## ordered Ge0.5Si0.5O2 (space group Pmma, No. 51)
SCAN results
remark: doubtful
hole mass (harmonic mean over directions): 2.008 m_e

## ordered Ba0.5Sr0.5ZrO3 (space group Pmm2, No. 25), +1.2% [001] uniaxial strain
LDA results
volume: 14.2 Å³ per atom

## hafnium titanium carbide (HfTi2C3) (space group I4/mmm, No. 139)
MACE-MPA-0 (machine-learned potential) results
lowest optical phonon at the zone centre (negative if imaginary): 172.3 cm⁻¹

## molybdenum niobium sulfide (Mo3NbS8) (space group P-6m2, No. 187)
PBE+D3(BJ) results
energy of formation: -1.05 eV per atom

## lanthanum zinc aluminum arsenide (LaZn2AlAs) (space group P4/nmm, No. 129)
PET-OMat-S (machine-learned potential) results
energy of formation: -0.47 eV per atom

## strontium hafnium tin oxide (Sr2HfSnO6) (space group Fm-3m, No. 225)
PBEsol results
energy of formation: -2.91 eV per atom

## Sn2TiGeS4Se4 (space group C2, No. 5)
SCAN results
hole mass (harmonic mean over directions): 0.802 m_e

## Ni-Ag-Cu compound NiAg2Cu4 (space group I4mm, No. 107), biaxially strained by -1.5% in the (001) plane
PBEsol results
remark: doubtful
strain normal to the (001) plane: 3.082 %